Computed values

Crystal; System; Functional; Remark; Electronic energy of the fourth transition state relative to the separated reactants (Si-O breaks and H transfer) [kJ/mol]; ΔE_elec of the product complex vs. separated reactants [kJ mol⁻¹]
Si-O cleavage by aqueous HF2⁻ etchant in a SiF3-OB(OH)2 cluster model of BSG (borosilicate glass); with 3 extra explicit water molecules and 1 M etchant, via an associative route; ωB97M-V/SMD//B3LYP-D4; this method missed its lab check; -84.2; -143.3